Calculated properties

Crystal & Symmetry & Case & Method & Result \\
\hline
orthorhombic Ge1 Si1 Ti1(010) surface & Fdd2 & 10.7 Å slab & DFT-LDA & workfunction 4.12 eV \\
ZrSi & - & (010) film, about 8 Å thick & WC & workfunction 3.58 eV \\
Ga2Al3P5 & Cm & (010) surface, 5.8 Å film & GGA-PBEsol & electron affinity 5.20 eV \\
hexagonal Mo1 S2 Ta1 Te2 & P-6m2 & substitutional antimony on the tantalum site (SbTa), substitution level 1/4 & r2SCAN+rVV10 & density of states within about 0.4 eV of the Fermi energy 0.313 states/eV per atom \\
tetragonal Cd1 In1(110) surface & P4/nmm & 8.9 Å slab & PET-OMAD-S (machine-learned potential) & surface energy γ 0.46 J/m^2 \\
purple gold (Al2Au) & - & substitutional platinum on the gold site (PtAu), substitution level 1/8 & GGA-PBEsol & a-axis lattice constant 5.988 Å; mean dopant–neighbour distance over the 8 closest atoms 2.542 Å; ΔV_atom/V_atom -0.613 % \\
Mg4 O5 Zn1 & - & thin film exposing the (100) face, slab thickness ca. 13 Å, Miller indices {211} referred to the underlying cubic lattice & GGA-PBEsol & ionisation energy 4.31 eV \\
Ta2WMoP4 & Amm2 & neutral Ta vacancy (site 2 of 2), 24-atom cell & r²SCAN & mean radial displacement of the defect's first coordination shell (positive outward) -0.069 Å; maximum host-atom displacement 0.091 Å \\